Within HSE06, tetragonal CuNa2KO2 (I4mm, no. 107) is found to have a calculated bandgap of 3.30 eV.
monoclinic CrCa4SiN6 (Cm, no. 8) was studied in a learned potential, on a structure that the potential relaxed and DFT didn't, where its mean atomic volume of the structure optimised with a machine-learned potential and not with DFT equals 14.74 Å3/atom, its formation energy from a machine-learning potential on its own relaxed structure without DFT relaxation equals -0.939 eV per atom and its energy relative to competing phases from a machine-learning potential, on a geometry optimized with the potential but not with DFT equals 171 meV atom⁻¹.
K2PdTeO5 (P21/m) was studied in r2SCAN, where its shear modulus μ equals 37 GPa and its Young's modulus equals 97 GPa.
hexagonal W3KSe3 (P6_3/m, no. 176) was studied in r2SCAN+rVV10, where its net magnetic moment μ equals 0.00 μB per atom.
Within r2SCAN, MgAu2Sn3 (Pn-3m) is found to have a calculated bandgap of 0.00 eV.
Within r2SCAN+rVV10, tetragonal PdBaF4 (I4/mcm, no. 140) is found to have a crystallographic density Dx of 5.20 g/cm³, a formation energy ΔEcp relative to the most competing phases of -2 meV atom⁻¹ and a cohesive energy Ec of 4.54 eV per atom. When PdBaF4 (I4/mcm) is measured, the density is 5.17 g/cm³ (KBrF4 type, pycnometry).
hexagonal FeMn2S3 (P6_322, no. 182) was studied in r2SCAN, where its enthalpy of formation equals -0.86 eV per atom.
3R-tungsten(IV) sulfide was studied in HSE06, where its calculated lowest direct bandgap equals 2.30 eV. Experiment gives it a smallest direct gap of 2.06 eV (3R, 77 K, A exciton transition energy, exciton binding not added).
orthorhombic CoThB4 (Cmmm, no. 65) was studied in r2SCAN, where its enthalpy of formation equals -0.50 eV per atom.
rhombohedral Ni2Ca9Sr9 (R3m, no. 160) was studied in r2SCAN, where its calculated bandgap equals 0.00 eV.
Pd6In2B (Fm-3m) was studied in r2SCAN, where its enthalpy of formation equals -0.53 eV per atom.
Within r2SCAN, Mn2FeMoO6 (R3) is found to have a net magnetic moment μ of 0.40 μB per atom.